When Cu2MoO4(SeO3) (space group P21/c) is calculated with r2SCAN+U+rVV10, the average Bader volume of Cu is 9.9 Å3, the average Bader volume of Mo is 11.0 Å3, the average Bader volume of Se is 13.6 Å3 and the average Bader volume of O is 14.6 Å3.

We ran hybrid DFT (HSE06) on MnAlF5 (space group C2/c) and found that its calculated bandgap energy is 6.2 eV.